r2SCAN+rVV10 predicts that Hf2NPS (space group No. 11) has a ΔHf of -1.65 eV/atom.

r2SCAN meta-GGA predicts that Ag6LaTi (space group No. 25) has a calculated band-gap energy of 0.00 eV.

DFT (PBEsol) gives LuScTcAu (space group P4/nmm) a V/N of 18.4 Å3/atom.

r2SCANh predicts that CaY2H6 (space group Immm) has a net magnetization of 0.00 μB per atom.

r2SCAN+rVV10 gives Au4NiS3 (space group No. 6) a ρ_calc of 11.03 g/cm3, a formation energy ΔEcp relative to the most competing phases of 57 meV/atom, a cohesion energy of 3.81 eV/atom and a N(EF) of 0.18 per eV per atom.

r2SCAN meta-GGA gives Ba4Mn2O11SbTi (space group No. 109) a maximum altermagnetic spin splitting of 0.68 eV, an average AM spin splitting of 0.263 eV and an E(lowest non-altermagnetic order) − E(lowest altermagnetic order) of 5.9 meV per magnetic atom.

r2SCAN meta-GGA predicts that Ga2Si (space group No. 51) has a V/N of 18.7 Å3/atom.

r2SCAN meta-GGA gives CaMgMo2N4 (space group No. 194) a ΔHf of -1.05 eV/atom.

HSE06 hybrid DFT predicts that MgGeAs2 (magnesium germanium diarsenide) (space group No. 92) has a calculated minimum direct energy gap of 1.57 eV.

r2SCAN+rVV10 predicts that IrSbScTe5 (space group No. 12) has a ΔHf of -0.58 eV/atom.

HSE06 hybrid DFT predicts that Ga2Os2Th3 (space group No. 71) has a calculated band-gap energy of 0.00 eV.

r2SCAN+rVV10 predicts that Bi3Pd3Y (space group No. 156) has a ρ_calc of 10.48 g/cm3, a formation energy ΔEcp relative to the most competing phases of 65 meV/atom, a cohesion energy of 4.18 eV/atom and a N(EF) of 0.33 per eV per atom.

r2SCAN+U gives MnF3 (manganic fluoride) (space group No. 148) a bulk modulus K of 18 GPa.

r2SCAN meta-GGA gives Ga2O5Pd (space group No. 12) a ρ_calc of 5.62 g/cm3, a formation energy ΔEcp relative to the most competing phases of 11 meV/atom and a cohesion energy of 4.46 eV/atom.

a learned potential, on a structure that the potential relaxed and DFT didn't predicts that LaAg3Sb2 (space group Cmcm) has an equilibrium volume V0 from ML force field relaxation only (no DFT relaxation) of 23.18 Å3/atom, a formation energy from a machine-learning potential on its own relaxed structure without DFT relaxation of -0.439 eV/atom and a MLIP energy above competing phases (MLIP-relaxed structure, no DFT relaxation) of 130 meV/atom.

r2SCAN+rVV10 gives Y2O2Se (space group I4/mmm) a ΔHf of -3.42 eV/atom.

r2SCAN+rVV10 predicts that MoS (molybdenum monosulfide) (space group No. 6) has a net magnetization of 0.00 μB per atom.

r2SCAN+rVV10 gives the (11-4) surface of CuAu3Te4 (space group C2/m) a work function Φ of 4.80 eV.

r2SCAN+rVV10 gives FeIMnSe2 (space group No. 11) a calculated band-gap energy of 0.00 eV.

PET-MAD, harmonic, on a structure that the potential relaxed and DFT didn't gives O5Pd2SiZn (space group No. 17) a wavenumber of the lowest-lying q = 0 optical phonon computed with an ML potential (negative for an unstable mode) of 17 cm⁻¹, a highest Γ-point phonon frequency without LO-TO splitting (machine-learning potential) of 1164 cm⁻¹, a lowest vibrational wavenumber among modes that double the unit cell (machine-learned force field, negative when imaginary) of 8 cm⁻¹, a wavenumber of the largest imaginary mode from a machine-learned force field (written as negative, 0 if absent) of 0 cm⁻¹, a MLIP maximum phonon frequency of 1164 cm⁻¹ and a first moment of the normalised phonon DOS from a machine-learned potential of 412 cm⁻¹.

r2SCAN meta-GGA predicts that AlB4Hf4Mn (space group No. 187) has a bulk modulus K of 144 GPa.

r2SCAN meta-GGA predicts that C2In4Ni (space group No. 147) (spin-restricted) has a ΔHf of -0.05 eV/atom.

r2SCAN meta-GGA gives a (20-23) slab of HfMn3NbZn (space group No. 186) a surface energy of 2.27 J/m^2.

HSE06 hybrid DFT predicts that Cr7LaO18V6 (space group No. 146) has a V/N of 10.2 Å3/atom.

r2SCAN+rVV10 gives La2Yb2Te5 (space group Pnma) (remark: the magnetic order is undecided) a largest local moment of 0.12 Bohr magnetons, a μ0M of 0.01 T, an absolute spin polarisation at the Fermi level of 68 % and a FM stabilisation energy against the most favourable competing order of 2 meV per magnetic atom.

r2SCAN+U+rVV10 predicts that olivine-type CaGeMnO4 has a V/N of 13.3 Å3/atom.

r2SCAN+rVV10 gives ordered CuSn1.5Si0.5N2 (space group No. 8) a ΔHf of -0.21 eV/atom.

r2SCAN meta-GGA gives a (11-1) slab of Cs12O3P4S8Se5 (space group No. 1) a surface energy of 0.16 J/m^2.

r2SCAN meta-GGA gives C3TaW2Zr2 (space group No. 139) a ΔHf of -0.66 eV/atom.

r2SCAN meta-GGA gives Fe3Ir2O9Sc (space group No. 193) a shear modulus of 64 GPa and an elastic modulus of 175 GPa.

r2SCAN+rVV10 gives Bi3Sc3Si4 (space group No. 194) a ΔHf of -0.15 eV/atom.

r2SCAN+rVV10 predicts that N4TaTbTi (space group No. 62) has a V/N of 12.2 Å3/atom.